First-principles data

DFT-r2SCAN run on NaLaLiInCl6 [R3, no. 146] finished: heat of formation = -2.07 eV atom⁻¹
r2SCAN+D3(BJ) run on Sr2MgGa7 [C222, no. 21] (remark: doubtful: it includes the strain energy of another functional's geometry) finished: heat of formation = -0.48 eV atom⁻¹
DFT-r2SCAN run on K6Au2Se3S [R3, no. 146] finished: heat of formation = -1.13 eV atom⁻¹
r2SCAN+D3(BJ) run on GeBiSe3 [P-31m] finished: heat of formation = -0.38 eV atom⁻¹
BLYP run on BeZnSi2P4 [I-4, no. 82] finished: heat of formation = -0.39 eV atom⁻¹
SG4 run on CdSiBr6 [R-3, no. 148] finished: heat of formation = -0.69 eV atom⁻¹
DFT (LDA) run on NiBiSe [Pmn2_1, no. 31] finished: heat of formation = -0.19 eV atom⁻¹
DFT-HSE06 run on Na3Ag3Sb2 [R-3m, no. 166] finished: heat of formation = -0.32 eV atom⁻¹